Computed values

Ca12Ti11H2O33 (space group P1)
functional: r²SCAN+U
shear modulus μ: 83 GPa
modulus of elasticity: 210 GPa

Cs4Li4Cu2Ga2Se5S3 (space group P1)
functional: r2SCAN
heat of formation: -1.2 eV per atom